First-principles data

C26H10N4Se4 [P-1] by rVV10 → volume per atom 12.2 Å3/atom
Y2Pd6Al [C2/m] by SG4 → DOS within ~0.2 eV of EF 0.351 states/eV per atom
Co2NiCu [P21/m], +3% uniaxial strain along [100] by EAM (force field) → energy difference ΔE with respect to the unstrained lattice 5.453 meV atom⁻¹, uniaxial stress (tension positive) 5.026 GPa
Ge6Si3C [R3m], -1.2% biaxial strain in the (0001) plane by r2SCAN meta-GGA → volume per atom 19.4 Å3/atom
scheelite-type barium molybdate [I41/a] by DFT (PBEsol) (remark: doubtful) → conduction-band effective mass 2.38 m_e
ScMnSi [P4/nmm] by r2SCAN meta-GGA → DOS within ~0.2 eV of EF 0.489 states/eV per atom, spin polarisation of the electronic states near the Fermi level -0.14 %, isotropic shear modulus μ (Hill approximation) 76.80 GPa, Young's modulus E in the Hill approximation 188.8 GPa, C11 188.5 GPa, C12 100.8 GPa
MgTi2N [C2/m] by HSE06 hybrid DFT → computed bandgap energy 0.00 eV
SeS [P1], +1% biaxial strain in the (001) plane by r2SCAN+D3(BJ) (remark: doubtful: it relaxed to a cell whose proportions differ from the given one's by over 8%) → directionally averaged hole effective mass (harmonic mean) 0.594 m_e, energy difference ΔE with respect to the unstrained lattice 0.144 meV atom⁻¹, average of the two in-plane principal stresses (tension taken as positive) 0.181 GPa